formula  case  method  remark  k_B T² d ln k_des/dT for molecular desorption at 250 °C [eV]  log10 of the pre-exponential factor for molecular desorption in s⁻¹ at 250 °C  base-10 logarithm of the rate constant for desorption of the intact molecule in s⁻¹ at 150 °C  base-10 logarithm of the rate constant for desorption of the intact molecule in s⁻¹ at 250 °C
amorphous SiO2 with 4.1 OH per 100 Å² of surface  (cyclopentadienyl)tris(dimethylamido)hafnium adsorbed on a full inhibitor layer of butyltrihydroxysilane (bound by Si(nBu)(OH)3 + H* → SiC4H11O2* + H2O; 2.8 per nm²), less one molecule per cell,, lateral cell area: 1.45 nm²  transition-state theory on r²SCAN+rVV10  not checked against measurements; a better pose may have been missed; one patch of a glass that a learned potential made; the slab has a lower form; with estimated vibrations  0.71  19.1  10.6  12.3